Within r2SCAN + harmonic transition-state theory, an As dangling bond with mixed Al/Ga/In back bonds (one of each) near the As-terminated In0.5Ga0.5As(001)/Al2O3 interface (1.0 Å into the In0.5Ga0.5As from interface 2, the lower As-terminated (001) face of In0.5Ga0.5As against Al2O3, total charge +1, reaction: As-H → bare As + H in a nearby bond) (remark: one path at one site in one model; the bonds that change differ from those named; an end point may not be fully relaxed; more than one step, with one saddle converged; the products have a lower arrangement; only H's modes are counted; no tunnelling; not checked against measurements) is found to have a reverse H/D kinetic isotope effect at 125 °C of 2.3 and a reverse H/D kinetic isotope effect at 400 °C of 1.8.